{"compound": "Al2In3AsSb4", "space_group": "R3m, rhombohedral", "method": "SevenNet-0 (machine-learned potential)", "min. optical phonon freq. at Γ (imag. as negative) [cm^-1]": 25.78}
{"compound": "Co4Eu2AsP3", "space_group": "Amm2, orthorhombic", "method": "HSE06 hybrid DFT", "E_f [eV per atom]": -0.71}
{"compound": "BiAgF4", "space_group": "I4_1/amd, tetragonal", "method": "CAM-B3LYP", "elastic constant C33 [GPa]": 138.7, "elastic constant C44 [GPa]": 23.49, "polycrystalline Poisson's ratio ν (Hill average)": 0.365, "speed of sound (longitudinal, polycrystalline) [km/s]": 3.944, "isotropic aggregate V_S [km/s]": 1.817, "θ_D from the mean sound velocity [K]": 245.0}
{"compound": "Ga2In4P3Sb3", "space_group": "Pmm2, orthorhombic", "method": "r2SCAN+D4", "E_f [eV per atom]": -0.25}
{"compound": "AuSr2As", "space_group": "Fm-3m, cubic", "method": "r2SCAN meta-GGA", "bulk modulus [GPa]": 47}
{"compound": "Ga2ZnSiAs4", "space_group": "I-42m, tetragonal", "system": "+2% (100) biaxial strain", "method": "HISS", "remark": "without LO-TO splitting", "top zone-centre optical mode [cm^-1]": 399}
{"compound": "NbHf3C2N2", "space_group": "P-6m2, hexagonal", "method": "DFT-LDA", "E_f [eV per atom]": -1.47}
{"compound": "Zn2ZrMg", "space_group": "Amm2, orthorhombic", "method": "BEEF-vdW", "volume per atom [A^3/atom]": 18.6}